First-principles data

Substitutional silicon on the phosphorus site (next to 1 Ga and 3 In) in As<sub>4</sub>Ga<sub>3</sub>In<sub>3</sub>P<sub>2</sub> in Pm, #6 (1 in 4) was studied in GGA-PBEsol, where its unit-cell parameter a equals 7.063 Å, its b-axis lattice constant equals 4.108 Å, its lattice parameter c equals 10.16 Å, its doped-site bond distance d<sub>avg</sub>, averaged over the 4 nearest neighbours equals 2.497 Å and its relative change in volume per atom equals 0.445 %.
Within GGA-PBE, substitutional iridium on the rhodium site in Co<sub>3</sub>RhSi<sub>4</sub> in R3, #146 (under +1.6% of biaxial strain in the (0001) plane ({111} on the underlying cubic axes), 1 in 4) is found to have a unit-cell parameter a of 6.471 Å, a lattice parameter c of 7.775 Å, a doped-site bond distance d<sub>avg</sub>, averaged over the 13 nearest neighbours of 2.633 Å and a relative change in volume per atom of 0.105 %.
O<sub>4</sub>TaV in I4<sub>1</sub>md, #109 was studied in GGA-PBEsol, where its unit-cell parameter a equals 6.638 Å, its lattice parameter c equals 5.953 Å, its ρ equals 7.492 g/cm^3, its average nearest-neighbor distance ⟨d<sub>NN</sub>⟩ equals 1.972 Å and its average distance from V to its 6 nearest neighbors equals 1.996 Å.
P substituting for O (site 1 of 3) in Ta2O5 in Cmmm (10% P) was studied in GGA-PBE, where its unit-cell parameter a equals 3.764 Å, its b-axis lattice constant equals 13.28 Å, its lattice parameter c equals 3.950 Å, its doped-site bond distance d<sub>avg</sub>, averaged over the 2 nearest neighbours equals 2.053 Å and its relative change in volume per atom equals -0.232 %.